At the DFT-r2SCAN level, Sr2ZnCuAs2 (P-6m2) shows a heat of formation of -0.9 eV atom⁻¹.